GGA-PBEsol gives a 2-atom Sn cluster on the bare TiN(100) surface (lowest-lying isomer found, unreacted with the support) (remark: the same calculation in r2SCAN+rVV10 missed its lab check) an energy released per atom when isolated adatoms aggregate into the cluster (positive if exothermic) of 0.29 eV and an energy to remove one atom from the cluster as an isolated adatom of 0.58 eV.